- rhombohedral strontium ruthenium iridium oxide Sr2RuIrO6 (R-3, No. 148): HSE06 electronic permittivity 14.5, refractive index 3.81, birefringence 0.113, reflectance below the gap 0.342, electronic polarisability 23.9 Å³ per formula unit
- rhombohedral thallium bismuth sulfide TlBiS2 (R-3m, No. 166): r2SCAN and r2SCAN+rVV10 static dielectric constant 85.1
- Mg2SnSiN4 (I-42m): r²SCAN elastic constant (C11) 228 GPa, elastic constant (C12) 153 GPa, elastic constant (C13) 119 GPa, elastic constant (C33) 244 GPa, elastic constant (C44) 118 GPa, elastic constant (C66) 147 GPa
- tetragonal FeON (I4/mmm, No. 139), T = 300 K: r²SCAN lattice thermal conductivity (a) 10 W/(m K), lattice thermal conductivity (b) 10 W/(m K), lattice thermal conductivity (c) 6.0 W/(m K)
- tetragonal strontium calcium telluride Sr4CaTe5 (I4/mmm, No. 139), n-type carriers: r2SCAN with spin–orbit coupling Seebeck coefficient at 300 K (doping 1e+18 per cm³) -484 μV/K, Seebeck coefficient at 300 K (doping 1e+19 per cm³) -289 μV/K, Seebeck coefficient at 300 K (doping 1e+20 per cm³) -111 μV/K, Seebeck coefficient at 300 K (doping 1e+21 per cm³) -28 μV/K
- K3(CO3)F (R-3c): r²SCAN highest phonon frequency 1459 cm-1, highest longitudinal phonon frequency at gamma 1459 cm-1, mean phonon frequency 368 cm-1, Debye temperature of the mean phonon frequency 707 K, widest phonon gap 375 cm-1, zero point energy 68.5 meV/atom
- AlPS4 (P-42c), at 300 K: r2SCAN+rVV10 median free path (heat carriers) 14 nm, median speed (heat carriers) 3.9 km/s, median lifetime (heat carriers) 3.1 ps
- orthorhombic cesium cobalt sulfide Cs2Co3S4 (Ibam, No. 72), T = 300 K: r²SCAN lattice thermal conductivity (a) 2.6 W/(m K), lattice thermal conductivity (b) 2.5 W/(m K), lattice thermal conductivity (c) 1.3 W/(m K)